First-principles data

According to r2SCAN+rVV10, GaMe3 adsorbed on fluorinated α-Al2O3(0001), with 15.3 bridging F per nm² (not dissociated, surface concentration 0.73E14 cm-2) has a deformation energy of the substrate of 0.00 eV, a ΔE_def of the adsorbate of 0.01 eV, an interaction energy between the deformed adsorbate and the deformed surface of -0.41 eV and an adsorption energy contribution from nonlocal vdW correlation of -0.29 eV.
According to r2SCAN+rVV10, H2O adsorbed on TiN(111), with a full layer of F in the places of the next N (coverage 1.08 per nm², intact) (remark: an idealized termination) has a deformation energy of the substrate of 0.02 eV, a ΔE_def of the adsorbate of 0.00 eV, an interaction energy between the deformed adsorbate and the deformed surface of -0.17 eV, an adsorption energy contribution from nonlocal vdW correlation of -0.08 eV, a ΔZPE of adsorption of 0.03 eV and a harmonic wavenumber of the highest-frequency adsorbate mode of 3898 cm⁻¹.
At the r2SCAN+rVV10 level, SiCl4 on the clean diamond(100)-(2×1) surface with symmetric dimers (not dissociated, surface concentration 0.99E14 cm-2) (remark: a lower magnetic state wasn't used; at best metastable, as a reacted form is lower in r2SCAN+rVV10) shows a deformation energy of the substrate of 0.00 eV, a ΔE_def of the adsorbate of 0.00 eV, an interaction energy between the deformed adsorbate and the deformed surface of -0.44 eV, an adsorption energy contribution from nonlocal vdW correlation of -0.35 eV, a ΔZPE of adsorption of 0.01 eV and a harmonic wavenumber of the highest-frequency adsorbate mode of 615 cm⁻¹.
At the r2SCAN+rVV10 level, Sn(NMe2)4 adsorbed on bare Cu(111) (not dissociated, surface concentration 0.67E14 cm-2) (remark: partly dissociated, with a bond stretched by over 18%; at best metastable, as a reacted form is lower in r2SCAN+rVV10) shows a deformation energy of the substrate of 0.20 eV, a ΔE_def of the adsorbate of 2.62 eV, an interaction energy between the deformed adsorbate and the deformed surface of -5.32 eV and an adsorption energy contribution from nonlocal vdW correlation of -1.17 eV.
At the r2SCAN+rVV10 level, aniline adsorbed on fluorinated monoclinic HfO2(-111), with 18.3 F per nm² (not dissociated, surface concentration 0.76E14 cm-2) (remark: the surface is metastable, as it has a lower form; a bond of the surface opens) shows a deformation energy of the substrate of 1.17 eV, a ΔE_def of the adsorbate of 0.09 eV, an interaction energy between the deformed adsorbate and the deformed surface of -2.83 eV and an adsorption energy contribution from nonlocal vdW correlation of -0.33 eV.
According to r2SCAN+rVV10, Cl2 adsorbed on fluorinated β-Ga2O3(010), with 2.9 terminal F and 8.7 bridging F per nm² (coverage 0.73 per nm², intact) (remark: the surface is metastable, as it has a lower form) has a deformation energy of the substrate of 0.14 eV, a ΔE_def of the adsorbate of 0.00 eV, an interaction energy between the deformed adsorbate and the deformed surface of -0.81 eV, an adsorption energy contribution from nonlocal vdW correlation of -0.18 eV, a ΔZPE of adsorption of 0.03 eV and a harmonic wavenumber of the highest-frequency adsorbate mode of 509 cm⁻¹.
According to r2SCAN+rVV10, adsorption structure of ZrCl4 on bare, non-hydroxylated β-Si3N4(0001) (not dissociated, surface concentration 0.67E14 cm-2) (remark: the surface is metastable, as it has a lower form) has a deformation energy of the substrate of 3.09 eV, a ΔE_def of the adsorbate of 4.51 eV, an interaction energy between the deformed adsorbate and the deformed surface of -13.48 eV, an adsorption energy contribution from nonlocal vdW correlation of -0.65 eV, a ΔZPE of adsorption of 0.07 eV and a harmonic wavenumber of the highest-frequency adsorbate mode of 538 cm⁻¹.
At the r2SCAN+rVV10 level, atomic O on the bare surface of amorphous InGaZnO4 (adsorbate surface density 0.86 × 10¹⁸ m⁻²) (remark: one small patch, and a learned potential made the glass; a bond of the surface opens) shows a deformation energy of the substrate of 1.62 eV, an interaction energy between the deformed adsorbate and the deformed surface of -4.03 eV, an adsorption energy contribution from nonlocal vdW correlation of -0.06 eV, a ΔZPE of adsorption of 0.08 eV and a harmonic wavenumber of the highest-frequency adsorbate mode of 858 cm⁻¹.
At the r2SCAN+rVV10 level, OH adsorbed on bare bixbyite-structured In2O3(111) (not dissociated, surface concentration 0.56E14 cm-2) shows a deformation energy of the substrate of 1.66 eV, a ΔE_def of the adsorbate of 0.01 eV, an interaction energy between the deformed adsorbate and the deformed surface of -3.51 eV, an adsorption energy contribution from nonlocal vdW correlation of -0.12 eV, a ΔZPE of adsorption of 0.13 eV and a harmonic wavenumber of the highest-frequency adsorbate mode of 3832 cm⁻¹.
According to r2SCAN+rVV10, AlH3(NMe3) adsorbed on bare Ru(0001) (not dissociated, surface concentration 0.99E14 cm-2) has a deformation energy of the substrate of 0.31 eV, a ΔE_def of the adsorbate of 1.12 eV, an interaction energy between the deformed adsorbate and the deformed surface of -6.13 eV and an adsorption energy contribution from nonlocal vdW correlation of -0.56 eV.
At the r2SCAN+rVV10 level, SiH2(NMe2)2 adsorbed on α-quartz SiO2(0001) with 9.7 geminal silanols per nm² (not dissociated, surface concentration 0.70E14 cm-2) shows a deformation energy of the substrate of 0.43 eV, a ΔE_def of the adsorbate of 0.17 eV, an interaction energy between the deformed adsorbate and the deformed surface of -1.26 eV and an adsorption energy contribution from nonlocal vdW correlation of -0.34 eV.
At the r2SCAN+rVV10 level, H2O adsorbed on a free monolayer of h-BN (coverage 0.74 per nm², intact) shows a deformation energy of the substrate of 0.01 eV, a ΔE_def of the adsorbate of 0.00 eV, an interaction energy between the deformed adsorbate and the deformed surface of -0.16 eV, an adsorption energy contribution from nonlocal vdW correlation of -0.06 eV, a ΔZPE of adsorption of 0.04 eV and a harmonic wavenumber of the highest-frequency adsorbate mode of 3881 cm⁻¹.
According to r2SCAN+rVV10, EtI adsorbed on Si0.5Ge0.5(100)-(2×1), with one H on each dimer atom (not dissociated, surface concentration 0.82E14 cm-2) (remark: one random arrangement of the alloy) has a deformation energy of the substrate of 0.01 eV, a ΔE_def of the adsorbate of 0.00 eV, an interaction energy between the deformed adsorbate and the deformed surface of -0.34 eV and an adsorption energy contribution from nonlocal vdW correlation of -0.24 eV.
According to r2SCAN+rVV10, AlMeCl2 adsorbed on bare CoSi2(111), ending in a Si-Co-Si trilayer (coverage 0.91 per nm², intact) (remark: at best metastable, as a reacted form is lower in r2SCAN+rVV10) has a deformation energy of the substrate of 0.11 eV, a ΔE_def of the adsorbate of 1.80 eV, an interaction energy between the deformed adsorbate and the deformed surface of -3.65 eV and an adsorption energy contribution from nonlocal vdW correlation of -0.44 eV.
According to r2SCAN+rVV10, aniline adsorbed on a free monolayer of WS2 (not dissociated, surface concentration 0.72E14 cm-2) has a deformation energy of the substrate of 0.00 eV, a ΔE_def of the adsorbate of 0.00 eV, an interaction energy between the deformed adsorbate and the deformed surface of -0.63 eV and an adsorption energy contribution from nonlocal vdW correlation of -0.41 eV.
According to r2SCAN+rVV10, Si2H6 adsorbed on bare Co(0001) (coverage 1.19 per nm², intact) (remark: partly dissociated, with a bond stretched by over 18%; at best metastable, as a reacted form is lower in r2SCAN+rVV10) has a deformation energy of the substrate of 0.22 eV, a ΔE_def of the adsorbate of 3.48 eV, an interaction energy between the deformed adsorbate and the deformed surface of -7.31 eV and an adsorption energy contribution from nonlocal vdW correlation of -0.52 eV.